{"formula": "Th3RuPt2Al3", "sg": "P-62m", "xc": "PBEsol, at 300 K with vibrations", "V(300 K) from PBEsol including phonons [A^3/atom]": 20.67}
{"formula": "CaVF6", "sg": "Fm-3m", "xc": "r2SCAN+U", "density [g/cm3]": 2.48}